Simulation summary

formula	space group	method	remark	highest zone-center phonon [cm⁻¹]
Ti<sub>4</sub>CrAlN<sub>2</sub>	P-6m2	PET-OMat-S (machine-learned potential)	without LO-TO splitting	558
Ta<sub>3</sub>W<sub>2</sub>Mo	P4/mmm	EAM (force field)	without LO-TO splitting	203
Co8Cu	I4/mmm	MEAM (force field)	without LO-TO splitting	252
Zr<sub>4</sub>RhGa	I422	PET-OMat-S (machine-learned potential)	without LO-TO splitting	237
InAu<sub>7</sub>Ge<sub>2</sub>	I4/mmm	DFT (PBEsol)	without LO-TO splitting	174
PtPd<sub>2</sub>Cu	Cmcm	DFT (PBEsol)	without LO-TO splitting	229
NbAu<sub>2</sub>	Cmcm	PET-MAD-S 1.6 (machine-learned potential)	without LO-TO splitting	187
MgIn<sub>2</sub>Ga	I-4m2	DFT (PBEsol)	without LO-TO splitting	181
Mg<sub>3</sub>HfTi<sub>2</sub>N<sub>6</sub>	C2/m	DFT (PBEsol)	without LO-TO splitting	691
La<sub>2</sub>Y<sub>4</sub>Sn<sub>3</sub>O<sub>2</sub>	I4/mmm	MACE-MPA-0 (machine-learned potential)	without LO-TO splitting	306
Hf<sub>3</sub>Pd<sub>2</sub>NiGaAl<sub>2</sub>	Amm2	DFT (PBEsol)	without LO-TO splitting	305
CaZn2GaAl	I-4m2	PET-OMat-S (machine-learned potential)	without LO-TO splitting	234
MgAgInSe<sub>3</sub>	Cm	PET-OMat-S+D3(BJ) (machine-learned potential)	without LO-TO splitting	298
VNbO4	P-421m	PET-OMat-S (machine-learned potential)	without LO-TO splitting	784
BaPt4Si4	I4/m	DFT (PBEsol)	without LO-TO splitting	425
Pd<sub>2</sub>Au<sub>8</sub>Ag	C2/m	DFT (PBEsol)	without LO-TO splitting	168
CrMnRuAs	F-43m	PET-OMat-S (machine-learned potential)	without LO-TO splitting	238
BiSbSeTe<sub>2</sub>	Cm	PET-OMat-S+D3(BJ) (machine-learned potential)	without LO-TO splitting	165
ordered TaW<sub>0.8</sub>Mo<sub>0.2</sub>	P4/mmm	EAM (force field)	without LO-TO splitting	204
SrMg<sub>2</sub>Zn<sub>2</sub>In<sub>2</sub>	R-3m	DFT (PBEsol)	without LO-TO splitting	215
CaScSe2	P4/nmm	DFT (PBEsol)	without LO-TO splitting	250
CaCoNiSi<sub>2</sub>	I-4m2	DFT (PBEsol)	without LO-TO splitting	378
Pd<sub>2</sub>Au<sub>6</sub>Al	C2/m	PET-OMat-S (machine-learned potential)	without LO-TO splitting	314
MgRh<sub>3</sub>In<sub>2</sub>	P-3m1	PET-OMat-S (machine-learned potential)	without LO-TO splitting	265
MgTiNi	P4/nmm	DFT (PBEsol)	without LO-TO splitting	300
NiAgCu<sub>2</sub>Al<sub>6</sub>	P3m1	PET-OMat-S (machine-learned potential)	without LO-TO splitting	353
Y4InSnC2	P-6m2	DFT (PBEsol)	without LO-TO splitting	471
PdNi3	C2/m	DFT (PBEsol)	without LO-TO splitting	290
PtNi<sub>6</sub>	R-3m	PET-OMat-S (machine-learned potential)	without LO-TO splitting	291
Mg5HfAu6	C2/m	MACE-MPA-0 (machine-learned potential)	without LO-TO splitting	237
Ta<sub>2</sub>CrS<sub>6</sub>	C2/m	rVV10	without LO-TO splitting	387
Ba2SrMg	P4mm	MACE-MPA-0 (machine-learned potential)	without LO-TO splitting	151